{"compound": "clean (-111) face of ZrO2 in the monoclinic phase", "system": "surface O atom (bonded to 3 Zr, and to C of the adsorbate; 0.4 Å below the adsorbate-free surface's top heavy atom) beside intact adsorbed acetic acid, surface coverage 0.75 nm⁻²", "method": "r2SCAN+rVV10", "remark": "at best metastable, as a reacted form is lower", "minimum O–Zr bond length [Å]": 2.24, "maximum bond distance r_max(O–Zr) [Å]": 2.46, "d(O–C_ads) [Å]": 1.43}